DFT results

* AuAgIn (001) surface [P4/nmm, no. 129], d_slab = 8.7 Å: DFT (PBEsol) work function 4.62 eV